Crystal; Space group; System; measured; Functional; Result
Sn2Si2CGe3; Amm2; P = 8 GPa; -; DFT-LDA; lowest optical-branch frequency at the BZ center (negative for an imaginary mode) 32.01 cm^-1
ordered Pd3In1.5Ga0.5Hf; Cmmm; -; -; r2SCAN meta-GGA; lowest optical-branch frequency at the BZ center (negative for an imaginary mode) 36.32 cm^-1
NaLaHfO4; P4/nmm; -; -; r2SCAN meta-GGA; "lowest optical-branch frequency at the BZ center (negative for an imaginary mode) -69.54 cm^-1; ⟨ε_∞⟩ 3.702; n_avg (long-wavelength limit, mean over directions) 1.924; Δn (n_e − n_o) -0.036"
Z-phase TaCrN; -; +0.5% biaxial strain parallel to (100); -; HSE06 hybrid DFT; lowest optical-branch frequency at the BZ center (negative for an imaginary mode) 113.2 cm^-1
T′-lanthanum copper oxide; I4/mmm; -2.25% biaxial strain parallel to (100); -; CHGNet 0.3.0 (machine-learned potential); lowest optical-branch frequency at the BZ center (negative for an imaginary mode) 88.72 cm^-1
wurtzite gallium monophosphide; P63mc; (11-20)-plane biaxial strain: +1.5%, cell clamped out of plane; unstrained GaP (F-43m): electronic permittivity 9.1 (optical dielectric constant), refractive index 3.31 (visible); r2SCAN meta-GGA; "lowest optical-branch frequency at the BZ center (negative for an imaginary mode) 84.25 cm^-1; ⟨ε_∞⟩ 9.344; n_avg (long-wavelength limit, mean over directions) 3.057"
ordered Zn0.4Cd0.6S0.4Te0.6; Imm2; -; -; DFT (PBEsol); lowest optical-branch frequency at the BZ center (negative for an imaginary mode) 35.11 cm^-1
LaCeIr2Ga6; Amm2; (001)-plane biaxial strain: +2%, cell clamped out of plane; -; r2SCAN meta-GGA; lowest optical-branch frequency at the BZ center (negative for an imaginary mode) 48.33 cm^-1